First-principles data

vanadium mononitride (VN) (space group P-6m2), fluorine in an interstitial position, lowest-energy site, F coordinated by 3 V and 6 N by r2SCAN → minimum F-V distance 1.79 Å, minimum F-N distance 2.19 Å, distance from F to the nearest ideal V lattice site 1.58 Å